When ordered In0.5Ga1.5Se3 (Cmc21) is calculated with r2SCAN+rVV10, the V/N is 25 A^3/atom.

When MoSeS (P-3m1) is calculated with r2SCAN+rVV10, the V/N is 20 A^3/atom.

We ran r2SCAN meta-GGA on Ta7C (C2/m) and found that its V/N is 17 A^3/atom.

When Y3Ni6N (Cm) is calculated with r2SCAN meta-GGA, the V/N is 15 A^3/atom.